Calculations on C on Ga's site near the interface of Al2O3 on GaN(0001) (3.3 Å into the GaN from interface 1, the Ga face, (0001), of GaN against Al2O3) with DFT (r2SCAN) (remark: one site in one model; includes a wider rearrangement of the stack; involves a charge at which the stack's own anions bond to each other; an unsure charge correction; the same calculation in HSE06 missed its lab check) yield an E$_t$ − E$_v$ (+4/+3), GaN of 0.11 eV and an E$_t$ − E$_v$ (+3/+1), GaN of 0.78 eV.

Calculations on N_O near the SiO$_2$/GaN heterointerface on the polar faces (1.3 Å into the amorphous SiO2 from interface 1, the Ga face, (0001), of GaN against SiO2, at a site bonded to 1 Ga + 1 Si) with HISS (remark: one site in one model; a metastable level in HSE06; includes a wider rearrangement of the stack; not converged with the cell's size; the same calculation in HSE06 missed its lab check) yield an E$_t$ − E$_v$ (+3/+2), GaN of 1.93 eV.